Calculated properties

gas-phase dissociative ionization e⁻ + CoCp(C2Me2)(CO) → CoCp(CO)⁺ + MeC≡CMe + 2 e⁻, C2Me2: 2-butyne / B2GP-PLYP-D3(BJ)//ωB97X-D3(BJ) (remark: not checked against measurements; the double hybrid and the other functionals disagree; a ground state's spin is unsure) / thermochemical threshold energy at 0 K 9.60 eV
gas-phase formation of WH2(CH3)4 and SiH3CH3 from WH(CH3)5 and SiH4 via ligand exchange / ωB97X-D3(BJ) / reaction entropy at 298 K and 1 bar 25.3 J/(mol K) / zero-point contribution to the reaction enthalpy 1.8 kJ/mol
In-Ga-Zn oxide (amorphous, 2:1:3 metal atomic ratio), Zn atom (bonded to 4 O; 2.33 Å from the defect) at interstitial H (charge -1; as a hydroxyl; nearest metals Zn at 2.3 Å, Zn at 2.3 Å, Zn at 2.5 Å, Zn at 2.6 Å and Zn at 2.8 Å) / HSE06 on r²SCAN geometries (remark: such values missed their lab check; a learned potential made the glass; metals trap two of the electrons, and in HSE06 such forms are almost never as stable as charge +1; includes a lasting rearrangement of the glass) / quadrupole coupling C_Q of ⁶⁷Zn -30.3 MHz
F_O-doped MgZnO2 (Pmc21) at 6.25% site fraction, 2.6×10²¹ F/cm³, ordered alloy, periodic array of neutral dopants, site beside 2 Mg and 2 Zn, at the undoped r2SCAN lattice, site symmetry m, no spin-orbit coupling / TASK on r²SCAN geometries (remark: not checked against measurements; another form is close in energy, and other methods may prefer it) / Fermi level above the conduction band edge 1.461 eV
reaction Ti(CH3CH(CH3)O)4* → Ti(CH3CH(CH3)O)3(CH3C(CH3)O)* + H* on Si-terminated C54-TiSi2(111) / harmonic transition-state theory on rev-vdW-DF2 (remark: this method missed its lab check on barriers; DFT didn't follow the whole path) / log10 of the forward rate constant in s⁻¹ (200 °C) 1.7 / log10 of the forward rate constant in s⁻¹ (300 °C) 3.6 / log10 of the forward rate constant in s⁻¹ (400 °C) 4.9
beta-Ga2O3 [C2/m, #12], Zn–Sn defect pair (ZnGa–SnGa), in its lowest form at each charge / DD-r²SCAN (remark: its two charges lie on unlike sites or axes; not checked against measurements) / transition level above valence band (+1/0) 1.31 eV / pressure coefficient of the transition level's height above the valence band (+1/0) -1 meV/GPa / pressure coefficient of the transition level's depth below the conduction band (+1/0) 46 meV/GPa
Mo_i in amorphous La2Si2O7, charge +4, mean over cells / r²SCAN (remark: a learned potential made the glass) / Bader charge of Mo (at the start of migration) 2.20 e / net spin moment (at the start of migration) 2 μB / distance from Mo to its nearest atom (at the start of migration) 1.79 Å / strain energy of the glass (at the start of migration) 10.77 eV
orthorhombic TiSi [Pnma, #62], substitutional Sb on the Si site (SbSi) / r²SCAN (remark: not checked against measurements) / solution energy (against bulk Sb and bulk Si) 1.96 eV
polar orthorhombic (Pca21) HfO2 with La on 6.25% of the cation sites and Nb on 6.25% of the cation sites, (001) film at +2% biaxial strain, one quasi-random Hf28La2Nb2O64 cell, uniform polarization reversal with the polar and spacer layers swapping roles / LDA (remark: not checked against measurements) / switching barrier 21.7 meV per formula unit / energy of the reversed state relative to the start, with the dopants left in place -3.2 meV per formula unit / spontaneous polarization (half the charge switched along c) 48.2 μC/cm²
amorphous InGaZnO4 surface with OH at an areal density of 6.9 nm⁻², surface Zn atom (bonded to 3 O, and to O of the adsorbate; 0.8 Å below the adsorbate-free surface's top heavy atom) beside the adsorbed product of the step O-Sn(OMe)3* + H2O → O-Sn(OH)(OMe)2* + MeOH (earlier: Sn(OMe)4 monomer binds at O-H and loses OMe as MeOH), coverage 0.86 per nm² / PBEsol ΔSCF on r²SCAN+rVV10 geometries (remark: its lab check passed, but had no case like this; one small patch, and a learned potential made the glass; the surface is metastable, as it has a lower form; its calibration, in a metal, may not carry over; the product may have lower forms) / core-level Zn 2p3/2 binding energy (from the vacuum level of the adsorbate-free surface, calibrated to one measured line) 1026.28 eV
a-In-Ga-O (cation ratio In:Ga = 1:2), O atom (bonded to 2 Ga at 1.79 to 1.80 Å), defect-free, quenched sample 8 / LAK on r²SCAN geometries (remark: such values missed their lab check; a learned potential made the glass; the sign means little, as η is near 1) / quadrupole coupling C_Q of ¹⁷O 4.43 MHz
a-In-Zn-O (cation ratio In:Zn = 1:3), O atom (of a hydroxyl; neighbours Zn at 2.04 Å (which has 4 O), Zn at 2.14 Å (5 O), In at 2.21 Å (6 O); H at 1.015 Å; 1.01 Å from the defect) at interstitial H (charge -1; as a hydroxyl; nearest metals Zn at 2.3 Å, Zn at 2.5 Å, Zn at 2.7 Å, In at 2.7 Å and In at 2.7 Å) / r²SCAN (remark: such values missed their lab check; a learned potential made the glass; it may ionize in a larger cell; metals trap two of the electrons, and in HSE06 such forms are almost never as stable as charge +1) / quadrupole coupling C_Q of ¹⁷O -2.92 MHz / field-gradient asymmetry η 0.48
GaN [P6_3mc, #186], ordered Sc-for-Ga substitution (1 per 8 Ga sites), wurtzite structure, neutral Ga7ScN8 cell of symmetry P3m1, in tension along [0001], other stresses relaxed / r²SCAN / volume change (at 1% tensile strain) 0.5 % / volume change (at 2.5% tensile strain) 1.4 % / volume change (at 5% tensile strain) 2.9 % / volume change (at 7.5% tensile strain) 4.5 % / volume change (at 10% tensile strain) 6.3 % / volume change (at 12.5% tensile strain) 8.4 %
cubic Y2O3 [Ia-3], Zn on Y's site, on the Y site with 6 O neighbours at a mean 2.28 Å, net spin 3 μB at charge +2 and 2 μB at charge +1, in a metastable form at charge +2 / HISS (remark: the same atoms are lower as another defect) / mass-weighted displacement ΔQ between the charge states (+2/+1) 2.99 amu^½ Å / largest displacement of an atom between the charge states (+2/+1) 0.22 Å
BAs (F-43m) with a substitutional oxygen concentration of 2.3×10²¹ cm⁻³ (6.25% of the arsenic sublattice), periodic array of neutral dopants, at the undoped r2SCAN lattice, site symmetry mm2, no spin-orbit coupling / HSE06 on r²SCAN geometries (remark: not checked against measurements; the valence band edge is ill-defined) / theoretical mean energy of the lowest majority-spin impurity band in the gap (above the valence band edge) 0.33 eV / theoretical bottom of the lowest majority-spin impurity band in the gap (above the valence band edge) 0.17 eV / theoretical top of the lowest majority-spin impurity band in the gap (above the valence band edge) 0.49 eV / filling of the lowest majority-spin impurity band in the gap 100 % / share on O of the lowest majority-spin impurity band in the gap 6 % / share on O's neighbors of the lowest majority-spin impurity band in the gap 46 %
a-In-Zn-O (cation ratio In:Zn = 1:5), H atom (neighbours Zn at 1.76 Å (which has 2 O), Zn at 1.78 Å (4 O), Zn at 2.12 Å (4 O); nearest O at 2.55 and 2.62 Å) at an O vacancy with one H 2.7 Å away (charge -1; as H on metal; the missing O was bonded to 4 Zn; the metals nearest to the vacant site are Zn at 1.6 Å, Zn at 1.7 Å, Zn at 1.7 Å, Zn at 2.8 Å and Zn at 3.1 Å) / HSE06 on r²SCAN geometries (remark: such values missed their lab check, which had only other elements; a learned potential made the glass; metals trap two of the electrons, and in HSE06 such forms are almost never as stable as charge +1) / quadrupole coupling C_Q of ²H -0.037 MHz / field-gradient asymmetry η 0.51
W self-diffusion along the coincidence interface of W(110) with Al-terminated α-Al2O3(0001), matched at 11:4 surface cells, rotated by 7.1°, Al2O3 strained by 3% and -3.4% / PBEsol (remark: the same calculation in r2SCAN missed its lab check; an idealized interface; the cell's two interfaces act on each other across the thin layer) / formation energy of the W vacancy 1.44 eV
tetragonal GeO2, N–F defect pair (NO–FO), charge 0, C2v symmetry, atom: the defect's N, with 3 Ge as neighbours / r²SCAN / single-atom (Einstein) wavenumber (stiffest axis, with all other atoms held) 864 cm-1 / single-atom (Einstein) wavenumber (middle axis, with all other atoms held) 849 cm-1 / single-atom (Einstein) wavenumber (softest axis, with all other atoms held) 382 cm-1
polar orthorhombic ZrO2 (No. 29) with 3.12% of the anions replaced by N and 1.56% of the O sites vacant to balance charge, (111) film at -2% biaxial strain, Zr32O61N2 cell, uniform polarization reversal with the polar and spacer layers swapping roles / r²SCAN (remark: the same calculation in r2SCAN+rVV10 missed its lab check; real films switch at far lower fields) / intrinsic coercive field from the path's steepest slope (forward) 8.4 MV/cm / intrinsic coercive field from the path's steepest slope (backward) 3.7 MV/cm
HfZrO4 [Pc, #7], W–Al defect pair (WHf–AlZr), polar orthorhombic phase, Hf and Zr in alternate (001) planes, charge -2, spin 3/2, about C1 symmetry, nucleus: Zr with 7 O at 2.05 to 2.24 Å, 3.42 Å from the atom with the most spin / PBEsol on HSE06 geometries (remark: hardly checked against measurements for such a metal; the isotropic part is numerically unsure by about 3 MHz; the isotropic part lacks core polarization) / isotropic ⁹¹Zr hyperfine coupling a -6.55 MHz
zinc-blende GaAs [F-43m], As on Ga's site next to interstitial H, charge 0, spin 1/2, about C3v symmetry, nucleus: As with 3 Ga at 2.45 to 2.46 Å and 1 As at 2.52 Å, with the most spin, mean of 3 alike / HSE06 (remark: this charge is never the stable one; the isotropic part lacks core polarization; in a test radical the isotropic part was over 25% off the all-electron value) / isotropic ⁷⁵As hyperfine coupling a 136 MHz / axial ⁷⁵As hyperfine coupling b (A∥ = a + 2b) 64.4 MHz
C [Fd-3m], Sn on C's site next to interstitial C, in its lowest form at each charge / HSE06 (remark: depends on the cell's size) / relaxation volume (charge +1, Fermi level at the valence band top) 26.0 Å³ / relaxation volume (charge +1, Fermi level at the conduction band bottom) 26.9 Å³ / slope of the formation energy with tensile biaxial strain in the (001) plane (charge +1, Fermi level at the valence band top, minimum over orientations) -1504 meV/% / slope of the formation energy with tensile biaxial strain in the (001) plane (charge +1, Fermi level at the valence band top, maximum over orientations) -1029 meV/% / slope of the formation energy with tensile strain under uniaxial stress along [110] (charge +1, Fermi level at the valence band top, minimum over orientations) -869 meV/% / slope of the formation energy with tensile strain under uniaxial stress along [110] (charge +1, Fermi level at the valence band top, maximum over orientations) -488 meV/%
hexagonal Ti5Si3 [P6_3/mcm, #193], He in an interstitial position (He_i), under 1 bar of He, if no compound forms / RPBE on rescaled r²SCAN geometries (remark: not checked against measurements) / log10 of the solubility in He atoms per host atom (100 °C) -39.8 / log10 of the solubility in He atoms per host atom (400 °C) -25.1 / log10 of the solubility in He atoms per host atom (800 °C) -18.3
adsorbate-free Ru(0001), loss peak (mostly the C-H stretch of CH3 bonded to N; the higher in wavenumber of 2 such) in the infrared difference spectrum (after less before, reacting groups only, field normal to the surface, 20 cm-1 line width) of the step SiMe3* → SiMe2* + Me* (earlier: SiMe3(NMe2) dissociates at its bond to NMe2), 1.0 nm² cell / r²SCAN+rVV10 (remark: such values missed their lab check in r2SCAN+rVV10; the product may have lower forms) / harmonic wavenumber 2968 cm-1